Formula & Symmetry & System & Functional & Remark & Result \\
\hline
monoclinic gallium aluminum phosphide Ga$_{2}$AlP$_{3}$ & #8 & neutral gallium vacancy (VGa) (site 4 of 4), 36-site supercell & DFT (PBEsol) & doubtful: the moment doesn't fit the electron count, so bands are partly filled on this k-mesh & net spin moment of the cell 1.307 μB; largest spin moment on one atom 0.198 μB \\
NaYP2S6 & P-1 & neutral Y vacancy, 40-atom cell & r²SCAN+rVV10 & - & net spin moment of the cell 1 μB; largest spin moment on one atom 0.180 μB \\
stibnite Sb$_{2}$S$_{3}$ & #62 & palladium-on-antimony substitution (PdSb) (5-fold site), substituted fraction x = 1/16 & rVV10 & - & net spin moment of the cell 1 μB; largest spin moment on one atom 0.338 μB \\
ZnBe$_2$BaB$_2$O$_6$F$_2$ & P$\bar{3}$ & point defect N$_\text{O}$, doped with 16.7% nitrogen & r2SCAN meta-GGA & - & net spin moment of the cell 1 μB; largest spin moment on one atom 0.503 μB \\
MnPt3O6 & Cmmm & neutral O vacancy (3-fold site), 30-atom cell & r²SCAN-L & not the ground state; doubtful: the moment doesn't fit the electron count, so bands are partly filled on this k-mesh & net spin moment of the cell 13.42 μB; largest spin moment on one atom 4.424 μB \\
triclinic GaAl$_{2}$As$_{2}$Sb & #1 & neutral antisite gallium on the arsenic sublattice (GaAs) (site 2 of 4), 48-site supercell & DFT (PBEsol) & doubtful & net spin moment of the cell 0.500 μB; largest spin moment on one atom 0.064 μB \\
tetragonal sodium uranium oxide Na$_{4}$UO$_{5}$ & #87 & neutral oxygen vacancy (VO) (5-fold site), 40-site supercell & PBEsol+SOC & doubtful: the moment doesn't fit the electron count, so bands are partly filled on this k-mesh & net spin moment of the cell 1.642 μB; largest spin moment on one atom 0.812 μB; largest orbital moment on one atom, in size 0.740 μB \\
CaMnCl4 & - & Ga substituting for Mn in a sheet, 1 in 6 & DFT-LDA & - & net spin moment of the cell 26 μB; largest spin moment on one atom 4.799 μB \\
trigonal SnP$_{2}$O$_{6}$F$_{2}$ & #147 & silicon-on-phosphorus substitution (SiP), substituted fraction x = 1/6 & r²SCAN+D3(BJ) & - & net spin moment of the cell 1 μB; largest spin moment on one atom 0.266 μB \\
tetragonal francium indium oxide FrInO$_{2}$ & #122 & neutral francium vacancy (VFr), 32-site supercell & SOGGA & - & net spin moment of the cell 0.997 μB; largest spin moment on one atom 0.055 μB \\
In3GaAl3N7 & R3m & neutral In vacancy (site 3 of 3), 42-atom cell & r²SCAN+D4 & - & net spin moment of the cell 3 μB; largest spin moment on one atom 0.602 μB \\
high-temperature hexagonal BaAl$_{2}$O$_{4}$ & - & arsenic-on-oxygen substitution (AsO) (5-fold site), substituted fraction x = 1/24 & DFT (PBEsol) & - & net spin moment of the cell 1 μB; largest spin moment on one atom 0.367 μB \\
monoclinic lanthanum lutetium niobium oxide LaLuNb$_{2}$O$_{8}$ & #3 & chlorine-on-oxygen substitution (ClO) (site 1 of 4), substituted fraction x = 1/16 & r²SCAN-L & - & net spin moment of the cell 1 μB; largest spin moment on one atom 0.694 μB \\
trigonal indium aluminum nitride In$_{2}$AlN$_{3}$ & #156 & neutral indium vacancy (VIn) (site 3 of 4), 36-site supercell & DFT (PBEsol) & - & net spin moment of the cell 2.999 μB; largest spin moment on one atom 0.476 μB \\
post-perovskite MgGeO3 & Cmcm & Zn substituting for Ge, 1 in 6 & HLE17 & - & net spin moment of the cell 2.004 μB; largest spin moment on one atom 0.350 μB \\
orthorhombic TiClI$_{2}$ & #63 & neutral iodine vacancy (VI), 32-site supercell & r²SCAN+D3(BJ) & doubtful & net spin moment of the cell 9 μB \\